Calculated properties

Formula, Symmetry, Case, Functional, Remark, Result
B2 nickel monoaluminide, -, Si substituting for Ni, RPBE, not checked against measurements, "V_rel 4.9 Å3; dE_f/dε for biaxial strain in the (001) plane, tension positive -32 meV/%; dE_f/dε (uniaxial stress ∥ [100], tensile ε > 0) -10 meV/%"
isolated neutral Pd–Ir diatomic system, -, "lowest electronic state found, relative to the separate atoms", scalar-relativistic CCSD(T), not checked against measurements, interatomic potential at 0.4 Å 7940.6 eV; interatomic potential at 1 Å 254.7 eV
A-type lanthanum oxide, -, "pair made of F substituting for O and the La vacancy, in its lowest form at each charge", r2SCAN, not checked against measurements, "lowest principal value of the force dipole tensor at defect charge q = -4, Fermi level at the top of the valence band (positive when it dilates the crystal) 3.3 eV; intermediate principal component of the defect elastic dipole in charge state -4, Fermi energy at the valence-band maximum, positive for a defect that expands the host 16.1 eV; largest principal value of the elastic dipole tensor in charge state -4 with the Fermi level at the VBM (positive for lattice expansion) 17.0 eV"
"SiOCH model surface of methylated a-SiO2 (2.8 Si-CH3/nm², 1.4 OH/nm²)", -, "reaction O-H* + Ru(PhEt)(Et-chd) → O-Ru(PhEt)(Et-chd·H)* (Ru(PhEt)(Et-chd) = (1-ethyl-1,4-cyclohexadiene)(ethylbenzene)ruthenium), 1.45 nm² cell", ωB97M-V//r²SCAN+rVV10, r2SCAN+rVV10 missed its lab check on barriers; a lower path may exist; one patch of a glass that a learned potential made; the slab may have a lower form, "ETS − EIS, with the adsorbed state as initial state (IS) 1.40 eV; transition-state energy relative to the separated reactants 0.37 eV"
"NiSi(111) surface reaction SiCl3N(C(CH3)(NCH(CH3)2))(CH(CH3)2) → iPr-amd + SiCl3 (Ni/Si termination, all species adsorbed)", -, "iPr-amd: N,N'-diisopropylacetamidinate", rev-vdW-DF2, "this method missed its lab check; a lower, chelated state may have been missed; only an estimate, as no saddle converged", energy barrier for the surface reaction from the adsorbed initial state 1.12 eV
bare Co(0001), -, "surface Co atom (bonded to 9 Co, and to C and N of the adsorbate; level with the adsorbate-free surface's top heavy atom) beside the adsorbed product of the step aniline → NHPh* + H* (aniline dissociates at a bond to H), coverage 1.19 per nm²", RPBE ΔSCF on r²SCAN+rVV10 geometries, "its lab check passed, but had no case like this; its calibration, in a metal, may not carry over; the product may have lower forms; about the mean of a spin-split line", Fermi-referenced Co 2p3/2 XPS binding energy calibrated to a single measured peak 778.13 eV
bcc Fe Σ19[1-10](116) STGB, -, -, PBEsol, not checked against measurements, work of separation per unit area 4.60 J m⁻²
additional H atom in a-TiSi, -, "in one cell, at the highest saddle of the easiest endless path, with nearby atoms Si 1.71, Ti 1.73, Ti 1.74 Å away", r2SCAN, a learned potential made the glass, partial charge on hydrogen from Bader analysis -0.78 e; approximate partial atomic volume of hydrogen 2.7 Å3; max. host atom displacement (Si moves most) 0.14 angstrom
Nb3Al2C, P4132, r2SCAN structure, r²SCAN + Boltzmann transport with a constant mean free path, this method missed its lab check, nH(295 K) from the magnitude of the mean Hall coefficient 0.480 ×10²² cm⁻³; Hall mobility at 295 K normalized to a 1 nm mean free path 3.72 cm2/V·s
In3Lu5, "P6_3/mcm, No. 193", r2SCAN structure, HSE06, "a lower, magnetic state may exist", areal ballistic conductance for transport normal to the (0001) plane 0.307 ×10¹⁵ S/m²; areal ballistic conductance for transport normal to the (10-10) plane 0.262 ×10¹⁵ S/m²; areal ballistic conductance for transport normal to the (11-20) plane 0.270 ×10¹⁵ S/m²; areal ballistic conductance for transport normal to the (10-11) plane 0.304 ×10¹⁵ S/m²
gaseous PdCl, -, name: palladium monochloride, ωB97M-V without VV10//ωB97X-D3(BJ), not checked against measurements, "α_iso (static, electronic) 6.22 Å3"
aluminum, "Fm-3m, No. 225", "in tension along [211], other stresses relaxed", r2SCAN, not checked against measurements; approximate; only a few wavevectors were tested, Cauchy stress at the first lattice instability (soft-phonon type) 9.16 GPa; tensile engineering strain at first instability 14.4 %
OH-terminated amorphous Al2O3 (7.2 OH nm⁻²), -, "reaction O-H* + MoCl5 → O-MoCl4* + HCl at a full inhibitor layer of phenol (bound by phenol + OH* → C6H5O* + H2O; 3.6 per nm²), 1.11 nm² cell, gas at 10 Pa", transition-state theory on HSE06-D3(BJ)//r²SCAN+rVV10, "not checked against measurements; from a constrained structure, not a true saddle; its electronic state is in doubt; one patch of a glass that a learned potential made; the slab has a lower form; with estimated vibrations", decadic logarithm of the rate coefficient in s⁻¹ for reaction out of the adsorbed state at 400 °C -8.1
cleavage by aqueous HCl of the Ti–N bond in a Ti(OH)3-NH2 cluster modeling the oxidized surface of titanium nitride, -, "3 further explicit waters, etchant at 1 mol/L, its parts already together, a path on which the metal first binds the new group", LC-ωPBE-D3(BJ)/SMD//B3LYP-D4, "this method missed its lab check; the change with temperature is unreliable; a lower path may exist; the metal has fewer neighbors than in many solids, so may react far more easily than its film; the metal may hold too few waters; ωB97M-V's barriers on metals are below measured ones", base-10 logarithm of the per-bond Eyring rate in s⁻¹ at 80 °C and a pre-associated etchant concentration of 1 mol L⁻¹ -5.1
amorphous InGaZnO4 of low density (5.24 g/cm³), -, "O atom (bonded to 2 In and 2 Zn at 1.92 to 2.16 Å), defect-free, quenched sample 2", HSE06 on r²SCAN geometries, such values missed their lab check; a learned potential made the glass, ¹⁷O NMR quadrupolar coupling parameter C_Q 2.30 MHz
bare Mo(110) vs. a-HfO2 (6.7 OH/nm²), -, "initial uptake of MoO2Cl2 after the inhibitor pyridine (100 Pa; a full layer wherever it stays), precursor at 10 Pa", transition-state theory on rev-vdW-DF2//r²SCAN+rVV10 (no better than guessing on published processes), "this method missed its lab check on sticking probabilities; first steps on ideal surfaces, not a film's selectivity; one patch of a glass that a learned potential made; this approach missed its lab check on selectivity; uptake on Mo(110) is rough", log10[uptake rate on Mo(110) / uptake rate on HfO2] at 250 °C -2.4; log10[uptake rate on Mo(110) / uptake rate on HfO2] at 400 °C -2.9; log10[uptake rate on Mo(110) / uptake rate on HfO2] at 550 °C -2.8